* orthorhombic RhSi (rhodium silicide) (Pnma, no. 62), V_Si–P complex, P with 6 Rh and 2 Si neighbors: DFT (r2SCAN) (remark: not checked against measurements; the lowest interstitial has a host atom off its site, which may take a high barrier to reach; in the undisturbed crystal it would dissolve less, bind to vacancies more strongly and perhaps move faster) binding energy of interstitial P to the vacancy (positive if they attract, without zero-point energy) 5.38 eV, binding energy of interstitial P to the vacancy (positive if they attract, with zero-point energy) 5.38 eV